DFT results

We ran HSE06 hybrid DFT on WCo (Pmma, no. 51) and found that its electronic DOS in a window of about ±0.4 eV centered on the Fermi energy is 0.615 states/eV per atom and its largest normal-mode wavenumber at the simulation cell's Brillouin-zone center is 261.0 cm⁻¹. We ran r2SCAN meta-GGA on YCuZnAl (R3m, no. 160) (lattice fixed to that of CaCuZnAl) and found that its mean nearest-neighbor separation is 2.649 Å and its mean distance between the yttrium site and the 14 closest atoms is 3.322 Å. When CaCu2Si (P63/mmc, no. 194) is calculated with HSE06 hybrid DFT, the E_form is -0.31 eV atom⁻¹. When half-Heusler ZrNiGe (F-43m, no. 216) is calculated with MS2, the computed VBM–CBM gap is 0.71 eV. We ran DFT (PBEsol) on ScGaAl2N4 (Cmmm, no. 65) ((100)-plane biaxial strain: +2%, cell clamped out of plane) and found that its E(ε) − E(0) is 13.30 meV atom⁻¹ and its average in-plane stress (tensile positive) is 11.12 GPa. We ran PBEsol+D3(BJ) on zinc monoxide (R3m, no. 160) and found that its computed VBM–CBM gap is 0.88 eV. In experiments on ZnO (phase not stated), the band gap is 3.2 eV (near room temperature). When Nb4ZnAlN2 (P-6m2) is calculated with PET-OMat-S (machine-learned potential) (remark: doubtful: it relaxed to a cell whose proportions differ from the given one's by over 8%), the elastic stiffness coefficient c44 is 103.1 GPa, the isotropic Poisson ratio (VRH) is 0.296, the speed of sound (longitudinal, polycrystalline) is 6.079 km s⁻¹, the polycrystalline shear wave velocity is 3.275 km s⁻¹ and the elastic-constant Debye temperature T_D is 445.8 K. We ran r2SCAN+D3(BJ) on ThSe2Cl2 (C2/m, no. 12) ((001) plane strained biaxially by -3%) and found that its computed VBM–CBM gap is 1.40 eV.